{"formula": "YZrPd2", "sg": "Fm-3m", "xc": "PBE", "net magnetization [μ_B/atom]": 0.00}
{"formula": "U2Au2Bi", "sg": "I4/mmm", "xc": "PBE", "net magnetization [μ_B/atom]": 0.45}
{"formula": "CsSc(SO4)2", "sg": "P-3m1", "xc": "r2SCAN", "net magnetization [μ_B/atom]": 0.00}
{"formula": "CrF2", "sg": "P-1", "xc": "r²SCAN+U", "net magnetization [μ_B/atom]": 0.00}
{"formula": "Sr2VWO6", "sg": "I4/m", "xc": "r²SCAN+U", "net magnetization [μ_B/atom]": 0.00}
{"formula": "Rh2Ga", "sg": "Cmmm", "xc": "PBE", "net magnetization [μ_B/atom]": 0.00}
{"formula": "Er2CuGa6", "sg": "Fm-3m", "xc": "PBE", "remark": "4f moments left out", "net magnetization [μ_B/atom]": 0.00}
{"formula": "Lu2Hf2BS3", "sg": "P63/mmc", "xc": "PBE", "net magnetization [μ_B/atom]": 0.00}
{"formula": "Mg4TlSb2As", "sg": "P4/mmm", "xc": "r2SCAN", "net magnetization [μ_B/atom]": 0.00}
{"formula": "NaNdSe2", "sg": "Fd-3m", "xc": "PBE", "remark": "4f moments left out", "net magnetization [μ_B/atom]": 0.00}
{"formula": "MnCo2H3", "sg": "Pnma", "xc": "r2SCAN", "net magnetization [μ_B/atom]": 1.02}
{"formula": "AgBeF5", "sg": "P4/n", "xc": "r2SCAN", "net magnetization [μ_B/atom]": 0.00}